[DFT (r2SCAN)] amorphous InGaZnO4, Zn atom (bonded to 4 O at 1.92 to 2.01 Å), defect-free, quenched sample 4 (remark: such values missed their lab check; a learned potential made the glass; the sign means little, as η is near 1): ⁶⁷Zn quadrupolar coupling constant C_Q = -18.4 MHz, electric-field-gradient (EFG) asymmetry η = 0.96
[HSE06 on r2SCAN geometries] amorphous In-Ga-Zn-O (In:Ga:Zn = 5:1:6), Zn atom (bonded to 4 O; 3.78 Å from the defect) at interstitial H (charge -1; as a hydroxyl; nearest metals Zn at 2.3 Å, In at 2.6 Å, In at 2.8 Å, Zn at 2.9 Å and In at 2.9 Å) (remark: such values missed their lab check; a learned potential made the glass; it may ionize in a larger cell; metals trap two of the electrons, and in HSE06 such forms are almost never as stable as charge +1; the sign means little, as η is near 1): ⁶⁷Zn quadrupolar coupling constant C_Q = 12.4 MHz
[HSE06 on r2SCAN geometries] a-InZnO (In:Zn = 1:3), Zn atom (bonded to 4 O at 2.01 to 2.18 Å), quenched sample no. 3, free of defects (remark: such values missed their lab check; a learned potential made the glass): ⁶⁷Zn quadrupolar coupling constant C_Q = 49.2 MHz